First-principles data

formula; space group; case; method; result
Ba2SrCaC4O12; Pm; -; HSE06+BSE; "EB of the lowest-lying direct exciton 2.532 eV; refractive index at λ = 589 nm from the Bethe–Salpeter equation 1.739"
LiO; P42/mnm; -1.6% strain applied along the [100] axis; HSE06+BSE; "EB of the lowest-lying direct exciton 3.833 eV; lowest bright exciton energy 4.946 eV"